Simulation summary

We ran HSE06 on Y₄SnAsS₂ (No. 10) and found that its computed bandgap is 0.0 eV.

We ran PBEsol on RbLi2AsCl6 (R-3) and found that its lowest zone-center optical phonon frequency (negative if imaginary) is 47.22 cm^-1.

We ran r2SCAN on ordered GeAs₀.₅P₀.₅ (No. 38) and found that its average volume per atom is 19 Å3/atom.

We ran SevenNet-l3i5 (machine-learned potential) on RbKCuP (No. 11) and found that its ΔHf is -0.3 eV/atom.

When MgCo₂AsP (No. 8) is calculated with PET-OMat-S (machine-learned potential), the polycrystalline transverse sound velocity is 2.655 km/s and the Debye temperature ΘD from the average sound velocity is 367.1 K.

When Rb₃CrTe₄ (No. 217) is calculated with WC, the net spin moment is 0.1 Bohr magnetons per atom.

We ran r2SCAN+rVV10 on NbZrVS₆ (No. 156) and found that its N(E) within ~0.2 eV of EF is 0.396 states/eV per atom, its spin polarization P close to the Fermi level is 41.86 % and its maximum spin magnetic moment on a single atom is 1.306 μ_B.

When W₅Mo₇ (No. 10) (-1% biaxial strain in the (001) plane) is calculated with PET-OMat-S (machine-learned potential), the ΔE vs. the undeformed cell is 4.574 meV atom⁻¹ and the average in-plane normal stress (+ tensile, − compressive) is -4.636 GPa.